We ran PW91 on LaY₃Zr₄O₁₄ in R-3m (remark: doubtful: it includes the strain energy of another functional's geometry) and found that its ΔE_mix vs. Fd-3m La₂Zr₂O₇ and Fd-3m Y₂Zr₂O₇ is 3.067 meV/atom.